Relaxed structures from a DFT study of an O vacancy near the interface of Al2O3 on Al0.25Ga0.75N(0001)

They can include metastable forms and reference structures, such as a clean host or a free molecule. Learned potentials proposed many of the starting structures, and made any amorphous part.

A reaction's end (Al71Ga56H6N75O78, charge +2), relaxed in HSE06:
286
Lattice="11.4785 0 0 -0.4415 11.47 0 -0.3357 -0.4538 23.5157" pbc="T T T"
N 3.474 0.878 0.019
N 5.555 3.179 0.025
N 2.508 3.998 0.132
N 7.822 5.49 0.062
N 0.787 10.081 0.071
N 0.342 1.677 0.211
N 8.707 2.395 0.157
N 10.935 4.785 0.168
N 4.694 6.285 0.196
N 6.9 8.594 0.184
N 6.518 0.161 0.319
N 1.716 7.074 0.294
N 10.018 7.84 0.349
N 3.925 9.322 0.255
N 9.099 10.919 0.331
Al 5.157 1.452 0.733
Ga 2.167 2.173 0.738
Ga 7.332 3.713 0.696
Ga 10.459 2.987 0.781
Ga 4.302 4.463 0.777
Ga 1.212 5.253 0.841
Ga 9.546 5.998 0.836
Ga 6.52 6.766 0.784
Ga 2.551 10.619 0.775
Ga 10.942 11.334 0.82
Al 8.266 0.714 0.889
Al 3.469 7.568 0.859
Ga 0.339 8.346 0.871
Ga 8.643 9.096 0.915
Al 5.645 9.834 0.867
N 5.16 1.393 2.671
N 2.144 2.166 2.708
N 10.504 2.962 2.723
N 7.384 3.723 2.686
N 4.305 4.487 2.729
N 6.509 6.795 2.735
N 3.388 7.553 2.741
N 5.646 9.886 2.749
N 2.541 10.664 2.729
N 8.23 0.679 2.763
N 1.23 5.297 2.78
N 9.596 6.008 2.779
N 0.382 8.301 2.805
N 8.711 9.087 2.824
N 10.939 11.365 2.758
Al 6.491 0.178 3.338
Al 3.434 0.927 3.341
Ga 5.627 3.19 3.325
Ga 0.358 1.691 3.364
Ga 8.72 2.47 3.359
Ga 2.542 3.97 3.357
Ga 10.938 4.741 3.393
Ga 7.815 5.499 3.365
Ga 4.742 6.279 3.361
Al 1.674 7.041 3.389
Ga 10.057 7.804 3.392
Ga 6.94 8.574 3.41
Ga 3.858 9.359 3.354
Ga 0.799 10.11 3.405
Ga 9.153 10.886 3.397
N 6.519 0.173 5.238
N 3.406 0.893 5.258
N 0.316 1.718 5.321
N 8.78 2.473 5.315
N 5.644 3.213 5.282
N 2.546 3.973 5.308
N 7.808 5.54 5.316
N 4.793 6.309 5.319
N 1.665 7.03 5.287
N 10.036 7.834 5.342
N 3.838 9.378 5.304
N 0.826 10.12 5.349
N 9.173 10.835 5.347
N 10.926 4.702 5.35
N 6.987 8.556 5.36
Ga 8.285 0.675 5.914
Ga 5.18 1.426 5.895
Ga 2.102 2.189 5.945
Al 10.503 2.952 5.943
Ga 7.415 3.731 5.916
Ga 4.321 4.502 5.897
Ga 9.602 6.022 5.919
Al 6.53 6.802 5.912
Ga 3.428 7.576 5.922
Ga 0.349 8.321 5.941
Al 8.735 9.082 5.929
Ga 5.632 9.863 5.908
Al 2.554 10.626 5.92
Ga 11.391 -0.087 5.955
Ga 1.223 5.248 5.952
N 5.179 1.446 7.848
N 4.28 4.491 7.846
N 6.542 6.803 7.804
N 8.762 9.098 7.829
N 2.58 10.603 7.822
N -0.044 -0.055 7.914
N 8.294 0.701 7.872
N 2.078 2.228 7.931
N 10.506 2.899 7.859
N 7.45 3.702 7.871
N 1.257 5.22 7.937
N 9.625 6.01 7.863
N 3.436 7.614 7.883
N 0.361 8.308 7.899
N 5.594 9.87 7.858
Al 8.753 2.44 8.446
Ga 5.646 3.234 8.434
Ga 4.769 6.295 8.412
Ga 6.97 8.617 8.427
Ga 6.517 0.184 8.483
Ga 3.421 0.915 8.487
Al 0.347 1.686 8.515
Al 2.582 3.974 8.482
Ga 10.911 4.714 8.488
Ga 7.852 5.522 8.462
Ga 1.686 7.039 8.514
Ga 10.065 7.79 8.492
Al 3.868 9.374 8.46
Ga 0.824 10.095 8.52
Ga 9.205 10.891 8.48
N 8.78 2.452 10.334
N 4.787 6.276 10.34
N 6.485 0.194 10.443
N 5.64 3.274 10.381
N 2.66 3.993 10.42
N 7.831 5.542 10.423
N 6.958 8.698 10.37
N 3.872 9.408 10.363
N 9.239 10.896 10.432
N 3.417 0.885 10.465
N 0.342 1.684 10.471
N 10.869 4.686 10.465
N 1.699 7.003 10.521
N 10.076 7.758 10.451
N 0.876 10.05 10.495
Ga 7.443 3.719 10.915
Ga 1.209 5.175 10.913
Ga 6.523 6.872 10.943
Ga 5.176 1.507 10.997
Ga 2.134 2.208 10.995
Al 10.464 2.906 10.99
Al 4.413 4.557 10.976
Ga 3.512 7.596 10.952
Ga 8.77 9.122 10.959
Al 5.613 9.908 10.973
Ga -0.035 -0.168 11.141
Ga 8.293 0.675 11.059
Ga 0.353 8.269 11.108
Al 2.583 10.602 11.097
Ga 9.553 6.01 11.156
H 8.273 0.67 12.601
O 6.63 7.348 12.722
O 5.364 9.915 12.724
O 4.882 2.03 12.834
O 10.457 2.852 12.812
O 7.459 3.464 12.785
O 4.774 4.747 12.757
O 0.918 4.923 12.784
O 3.916 7.5 12.76
O 9.113 9.016 12.799
O 2.634 10.812 12.9
O 2.012 2.366 12.961
O 9.058 6.151 13.05
O 0.249 7.925 13.04
O -0.204 10.795 12.973
Al 0.587 3.303 13.544
Al 8.185 7.723 13.509
Al 5.804 3.414 13.622
Al 4.056 6.053 13.743
Al 0.847 6.409 13.714
Al 5.348 8.315 13.675
Al 8.875 2.937 13.803
Al 4.21 10.745 13.831
Al 3.48 2.12 13.947
Al 10.621 9.294 13.881
Al 1.639 -0.268 14.156
O 2.428 6.139 14.546
O 8.769 1.347 14.63
O 6.969 8.567 14.741
O 5.596 0.435 14.804
Al 9.212 5.822 14.846
H -0.298 5.876 14.762
O 4.292 3.459 14.877
O 5.116 6.766 14.916
O 4.264 9.313 14.869
O 3.16 0.687 14.982
O 0.49 0.872 15.025
O 9.556 4.084 14.995
O 9.488 7.634 15.022
O 6.912 2.993 15.088
O 0.753 9.717 15.108
O 9.506 10.216 15.095
Al 10.218 0.466 15.23
O 0.724 3.422 15.285
Al 7.116 1.098 15.42
O 7.501 5.774 15.624
Al 8.021 9.56 15.806
Al 6.5 7.258 16.009
Al -0.387 4.563 16.177
Al 2.459 6.32 16.291
Al 4.546 0.756 16.352
Al 7.34 4.141 16.379
O 7.296 11.033 16.379
Al 0.56 1.933 16.558
Al 4.333 3.82 16.626
Al 4.001 9.026 16.555
O 0.807 5.884 16.747
O 2.452 8.063 16.667
Al 0.976 9.17 16.748
O 10.342 1.25 16.778
O 9.789 5.771 16.803
Al 9.575 7.527 16.944
O 6.188 1.375 17.004
O 7.929 8.209 16.987
O 3.806 2.235 17.159
O 3.277 5.116 17.248
O 5.267 7.921 17.21
O 10.82 8.744 17.304
O 3.951 10.662 17.287
O 5.87 4.375 17.351
O -0.22 3.385 17.516
O 8.549 3.732 17.617
H 0.844 5.972 17.713
Al 7.164 0.289 17.912
Al 9.623 2.361 17.939
O 1.503 1.327 17.993
O 1.542 9.806 18.34
O 8.485 1.116 18.628
Al 9.07 5.271 18.581
Al 3.235 2.225 18.838
O 9.667 7.134 18.871
Al 5.036 7.589 18.944
Al 10.271 9.238 18.985
Al 1.515 -0.081 19.107
O 5.892 10.712 19.067
O 2.068 3.607 19.176
Al 5.836 4.552 19.202
O 1.582 6.543 19.223
O 3.696 8.727 19.214
O 8.668 10.029 19.194
Al 4.07 10.568 19.22
O -0.644 10.938 19.177
Al 0.249 3.387 19.337
Al 2.902 5.209 19.265
O 4.591 5.933 19.309
O 10.66 4.89 19.407
O 3.37 0.512 19.47
O 10.543 2.077 19.476
Al 1.905 8.372 19.506
Al 9.829 0.4 19.572
O 4.718 3.188 19.568
O 7.527 5.104 19.571
Al 7.095 9.605 19.718
Al -0.277 6.601 19.772
O 6.464 8.02 19.794
O 0.089 8.421 19.956
O 1.565 -0.373 21.017
O 6.7 2.035 21.209
O 0.515 3.566 21.21
O 2.991 5.057 21.166
O 3.95 10.509 21.177
O 9.264 0.527 21.286
O 2.023 8.546 21.322
O 3.345 2.193 21.428
O 5.764 4.692 21.358
Al 5.188 2.831 21.461
O 8.932 3.77 21.48
Al 7.579 5.044 21.543
O 10.742 6.262 21.483
O 7.219 9.673 21.484
Al 3.15 0.36 21.567
O 7.98 6.844 21.603
O 4.791 7.56 21.582
O 9.998 9.187 21.622
Al 0.457 9.507 21.655
Al 8.31 2.039 21.785
Al 2.203 3.56 21.777
Al 10.57 4.445 21.812
Al 6.592 7.998 21.761
Al 4.432 5.819 21.853
Al 3.635 8.911 21.913
Al 8.725 10.394 22.033
Al 9.575 7.463 22.053
H -0.006 1.2 22.708
H 6.216 -0.318 22.811
H 1.355 6.639 22.791

A reaction's end (Al71Ga56H6N75O78, charge +2), relaxed in HSE06:
286
Lattice="11.4785 0 0 -0.4415 11.47 0 -0.3357 -0.4538 23.5157" pbc="T T T"
N 3.461 0.868 0.021
N 5.54 3.171 0.028
N 2.495 3.994 0.129
N 10.918 4.784 0.147
N 7.8 5.482 0.058
N 0.773 10.072 0.066
N 0.332 1.671 0.21
N 8.698 2.391 0.162
N 4.677 6.277 0.201
N 6.886 8.584 0.182
N 6.509 0.155 0.32
N 1.703 7.069 0.294
N 10.001 7.833 0.341
N 3.912 9.313 0.255
N 9.086 10.912 0.331
Al 5.145 1.443 0.734
Ga 2.157 2.168 0.736
Ga 7.32 3.705 0.697
Ga 10.453 2.989 0.774
Ga 4.286 4.455 0.779
Ga 1.194 5.247 0.832
Ga 9.533 5.99 0.827
Ga 6.504 6.758 0.785
Ga 2.536 10.609 0.774
Ga 10.931 11.328 0.815
Al 8.258 0.709 0.891
Al 3.455 7.561 0.862
Ga 0.323 8.338 0.866
Ga 8.631 9.088 0.911
Al 5.633 9.827 0.865
N 5.156 1.388 2.673
N 2.141 2.162 2.708
N 10.502 2.96 2.72
N 7.381 3.719 2.688
N 4.301 4.482 2.731
N 6.505 6.789 2.737
N 3.383 7.549 2.745
N 5.643 9.881 2.749
N 2.536 10.658 2.729
N 8.228 0.675 2.765
N 1.224 5.293 2.776
N 9.592 6.003 2.773
N 0.376 8.296 2.803
N 8.708 9.082 2.823
N 10.936 11.361 2.756
Al 6.49 0.174 3.337
Al 3.431 0.923 3.341
Ga 5.624 3.186 3.326
Ga 0.355 1.688 3.363
Ga 8.722 2.468 3.358
Ga 2.537 3.968 3.357
Ga 10.934 4.738 3.393
Ga 7.814 5.495 3.366
Ga 4.738 6.274 3.363
Al 1.668 7.036 3.389
Ga 10.053 7.797 3.391
Ga 6.938 8.571 3.409
Ga 3.855 9.355 3.354
Ga 0.795 10.104 3.404
Ga 9.152 10.882 3.396
N 6.527 0.172 5.237
N 3.411 0.891 5.26
N 0.322 1.717 5.325
N 8.789 2.472 5.317
N 5.649 3.211 5.284
N 2.55 3.973 5.311
N 7.816 5.539 5.32
N 4.797 6.307 5.322
N 1.669 7.027 5.289
N 10.042 7.828 5.344
N 3.843 9.376 5.305
N 9.18 10.832 5.348
N 10.932 4.702 5.354
N 6.995 8.556 5.359
N 0.831 10.115 5.351
Ga 8.294 0.674 5.913
Ga 5.186 1.424 5.893
Ga 2.11 2.19 5.947
Al 10.512 2.954 5.95
Ga 7.422 3.727 5.914
Ga 4.326 4.5 5.901
Ga 9.611 6.019 5.928
Al 6.536 6.802 5.91
Ga 3.432 7.574 5.925
Ga 0.355 8.317 5.946
Al 8.745 9.079 5.928
Ga 5.638 9.863 5.903
Al 2.559 10.623 5.92
Ga -0.079 -0.089 5.956
Ga 1.229 5.247 5.96
N 5.195 1.445 7.848
N 6.555 6.808 7.801
N 8.786 9.096 7.83
N 2.592 10.602 7.824
N -0.025 -0.056 7.918
N 8.314 0.703 7.873
N 2.097 2.233 7.937
N 10.525 2.908 7.871
N 7.465 3.699 7.87
N 4.293 4.491 7.853
N 1.272 5.22 7.949
N 9.642 6.007 7.88
N 3.448 7.615 7.888
N 0.376 8.303 7.906
N 5.609 9.873 7.851
Al 8.771 2.443 8.45
Ga 5.662 3.232 8.433
Ga 4.783 6.296 8.412
Ga 6.988 8.625 8.418
Ga 6.536 0.185 8.479
Ga 3.438 0.913 8.484
Al 0.367 1.688 8.514
Al 2.596 3.979 8.499
Ga 10.935 4.72 8.518
Ga 7.857 5.52 8.454
Ga 1.701 7.036 8.531
Ga 10.084 7.789 8.503
Al 3.886 9.377 8.459
Ga 0.84 10.087 8.527
Ga 9.224 10.891 8.479
N 8.811 2.461 10.341
N 4.809 6.279 10.339
N 6.518 0.202 10.438
N 5.666 3.268 10.381
N 2.685 3.998 10.446
N 7.822 5.542 10.411
N 6.99 8.724 10.354
N 3.901 9.419 10.359
N 9.268 10.9 10.433
N 3.443 0.882 10.462
N 0.37 1.687 10.467
N 10.898 4.703 10.521
N 1.728 7 10.537
N 10.102 7.753 10.476
N 0.897 10.037 10.506
Ga 7.464 3.716 10.925
Ga 6.537 6.901 10.937
Ga 3.54 7.608 10.948
Ga 5.202 1.502 10.992
Ga 2.164 2.204 10.991
Al 10.5 2.908 10.995
Al 4.454 4.558 10.979
Ga 1.247 5.186 10.996
Ga 8.802 9.13 10.961
Al 5.637 9.923 10.984
Ga -0.003 -0.164 11.131
Ga 8.321 0.68 11.059
Ga 9.524 6.015 11.144
Al 2.607 10.601 11.098
Ga 0.39 8.25 11.153
H 8.32 0.668 12.604
O 3.99 7.545 12.733
O 6.634 7.504 12.673
O 5.369 9.997 12.735
O 4.919 2.022 12.835
O 10.522 2.846 12.819
O 7.51 3.433 12.8
O 4.896 4.752 12.751
O 9.208 9.01 12.806
O 1.066 4.913 12.892
O 2.643 10.824 12.896
O 2.045 2.311 12.965
O 8.793 6.135 13.032
O -0.168 10.832 12.969
O 0.348 7.911 13.112
Al 8.174 7.796 13.504
Al 0.659 3.273 13.565
Al 5.846 3.396 13.631
H 10.844 5.604 13.693
Al 4.229 6.102 13.704
H 10.642 6.328 13.667
Al 5.374 8.398 13.678
Al 8.945 2.927 13.791
Al 3.52 2.106 13.942
Al 1.031 6.412 13.903
Al 10.714 9.338 13.87
Al 4.203 10.791 13.856
Al 1.671 -0.243 14.157
O 2.692 6.158 14.524
O 8.803 1.365 14.647
O 7.017 8.643 14.748
O 5.621 0.457 14.834
Al 8.961 5.776 14.832
O 4.291 3.444 14.876
O 9.652 4.165 14.915
O 5.269 6.847 14.851
O 4.257 9.341 14.877
O 3.202 0.666 14.97
O 9.444 7.497 15.031
O 0.515 0.856 15.06
O 6.922 3.003 15.116
O 0.764 9.735 15.101
O 9.546 10.202 15.109
Al 10.246 0.463 15.253
O 0.73 3.375 15.308
Al 7.139 1.117 15.445
O 0.575 6.065 15.686
O 7.432 5.722 15.776
Al 8.053 9.595 15.842
Al 6.521 7.315 16.037
Al -0.411 4.572 16.147
Al 2.266 6.307 16.225
Al 4.558 0.764 16.375
O 7.331 11.069 16.404
Al 7.188 4.083 16.493
Al 0.569 1.95 16.581
Al 4.178 3.838 16.614
Al 3.958 9.011 16.553
O 2.394 8.037 16.66
Al 0.946 9.165 16.741
O 10.347 1.288 16.783
O 9.815 5.721 16.903
Al 9.585 7.475 16.936
O 6.192 1.394 17.033
O 7.946 8.216 16.988
O 3.763 2.228 17.168
O 3.029 5.09 17.218
O 5.246 7.926 17.206
O 10.797 8.726 17.289
O 3.941 10.658 17.287
O 5.706 4.36 17.383
O -0.197 3.446 17.525
O 8.499 3.7 17.615
Al 7.157 0.295 17.94
O 1.481 1.332 18.022
Al 9.605 2.363 17.955
O 1.521 9.807 18.324
O 8.478 1.119 18.648
Al 9.04 5.256 18.593
Al 3.222 2.211 18.868
O 9.645 7.154 18.892
Al 4.996 7.573 18.936
Al 10.232 9.208 18.98
Al 1.488 -0.094 19.109
O 5.874 10.705 19.071
O 2.056 3.593 19.213
Al 5.758 4.543 19.24
Al 2.8 5.24 19.241
O 1.526 6.559 19.178
O 3.666 8.721 19.199
O 8.637 10.024 19.186
Al 4.05 10.556 19.219
O -0.671 10.918 19.161
O 4.508 5.919 19.262
Al 0.234 3.389 19.351
O 3.352 0.494 19.476
O 10.54 2.07 19.468
O 10.598 4.863 19.475
O 7.472 5.093 19.55
Al 1.874 8.368 19.491
Al 9.82 0.39 19.577
O 4.711 3.133 19.601
Al -0.286 6.593 19.741
Al 7.07 9.586 19.715
O 6.429 8.002 19.785
O 0.07 8.432 19.955
O 1.541 -0.385 21.014
O 6.684 2.016 21.229
O 0.493 3.55 21.219
O 2.945 5.073 21.163
O 3.932 10.495 21.178
O 9.253 0.52 21.289
O 5.725 4.694 21.34
O 2.006 8.533 21.314
O 3.315 2.178 21.438
Al 5.165 2.803 21.468
O 8.899 3.766 21.476
Al 7.548 5.034 21.54
O 10.749 6.279 21.476
O 7.2 9.655 21.48
Al 3.127 0.345 21.567
O 7.962 6.83 21.594
O 4.768 7.545 21.575
O 9.973 9.182 21.619
Al 0.434 9.49 21.643
Al 8.297 2.033 21.791
Al 2.182 3.557 21.769
Al 10.546 4.457 21.774
Al 6.572 7.982 21.759
Al 4.389 5.812 21.861
Al 3.613 8.898 21.912
Al 9.561 7.456 22.041
Al 8.703 10.385 22.032
H -0.013 1.197 22.707
H 6.206 -0.322 22.813
H 1.342 6.635 22.791
